Q: What does DFT-r2SCAN give for tetragonal CaAgGaAl2 (I4mm)?
A: The resistivity times mean free path, ρλ (along c) is 14.74 10⁻¹⁶ Ω m².

Task: estimate the AM05 result for Ga4BP5 (I-4).
Answer: hole mass (harmonic mean over directions) 0.241 m_e